Compound, Space group, System, Theory, Remark, Result
AlGa5As6, "P31m, #157", -, DFT-PBEsol, -, G_Hill 40.44 GPa; VRH Young's modulus 102.0 GPa; formation energy referenced to the P63mc phases of GaAs and AlAs 1.602 meV atom⁻¹
InAs, -, "(110)-oriented film, thickness: approx. 11 Å", DFT-HSE06, -, CBM depth below vacuum 3.95 eV
C15b Laves phase MgCu4Sn, -, "neutral Mg on the Sn site (Mg_Sn), 24-atom supercell", revTPSS, -, DOS within ~0.4 eV of E_F 0.332 states/eV per atom
Ga2AlSb3(11-20) surface, "P3m1, #156", 8.8 Å thick film, DFT-PBE, -, surface energy per unit area 0.47 J/m2
BaCaNb2O6, "Amm2, #38", "neutral O self-interstitial (O_i), 30-atom supercell, referenced to the pure elements", SevenNet-l3i5 (machine-learned potential), -, E_form -2.22 eV
CrB-type ZrSi(001) surface, -, 5.7 Å thick film, DFT (LDA), doubtful: it includes the strain energy of another functional's geometry, surface energy per unit area 2.09 J/m2
WReMoS3Se3, -, atomically thin sheet, DFT-PBEsol, doubtful, DOS within ~0.4 eV of E_F 0.362 states/eV per atom
CuAu-ordered GaAs0.5Sb0.5, "P-4m2, #115", "neutral As vacancy (V_As), +2.4% biaxial (001) strain, 32-atom supercell, elemental reference states", DFT (LDA), doubtful: it includes the strain energy of another functional's geometry, E_form 3.34 eV
NiAl, -, "(110)-oriented film, ~8 Å thick, outermost Al replaced by Ti", DFT-PBE, -, vacuum work function 4.15 eV
K4ZnP2(11-20) surface, "R-3m, #166", 5.7 Å thick film, DFT-r2SCAN, -, surface energy per unit area 0.28 J/m2
TaWSi4(010) surface, "Cmmm, #65", 4.0 Å thick film, DFT-r2SCAN, -, surface energy per unit area 2.38 J/m2
CaBe2Ge2, "Cmme, #67", -, DFT-PBE, -, a 5.700 Å; lattice constant b 5.706 Å; lattice constant c 9.867 Å
Nb2CN, "P-3m1, #164", +2% biaxial strain in the (0001) plane, DFT-PBEsol, -, DOS within ~0.4 eV of E_F 0.427 states/eV per atom
ordered PtGe0.5Si0.5, -, "(100)-oriented film, ≈7-Å-thick layer with the outermost Ge substituted by Ti, indices in the ordered crystal's lattice basis", DFT (LDA), -, vacuum work function 4.56 eV
PdAuSn8, C222, "(010) surface, 11.7 Å film", DFT-PBE, -, calculated band gap 0.00 eV
TiPdSi2, P21/m, -, DFT-PBE, doubtful: it includes the strain energy of another functional's geometry, formation enthalpy -0.49 eV atom⁻¹
ordered In0.5Ga0.5Se, -, "Zn atom occupying an In lattice site (Zn_In) in a sheet, on 1 of 9 sublattice sites", DFT (LDA), doubtful, vacuum work function 5.89 eV
Ge5SiP6, -, sheet, DFT-PBEsol, -, CBM depth below vacuum 3.96 eV
alpha-cristobalite GeO2, P41212, "(001) surface, 5.5 Å film", DFT-PBE, -, valence band maximum below the vacuum level 8.11 eV
ZnGeN2(11-20) surface, "P3m1, #156", 8.0 Å thick film, DFT-PBEsol, doubtful: it includes the strain energy of another functional's geometry, surface energy per unit area 1.24 J/m2
GeSi4C, "P3m1, #156", -, GFN1-xTB (tight binding), -, DOS within ~0.4 eV of E_F 0.095 states/eV per atom
ScAg2Al, "Fm-3m, #225", "neutral Sc vacancy (V_Sc), 32-atom supercell", DFT-PBEsol, -, average outward displacement of the defect's nearest neighbors -0.383 Å; max. displacement of host atoms 0.846 Å
GaFe3O6, "R3, #146", -, SCAN, -, calculated band gap 0.00 eV
MgZnO2, C2/m, "(010) surface, 4.5 Å film", vdW-DF-cx, doubtful: it includes the strain energy of another functional's geometry, surface energy per unit area 2.46 J/m2